Simulation summary

orthorhombic NiGe (space group Pnma) by r2SCAN meta-GGA => bulk modulus B 149 GPa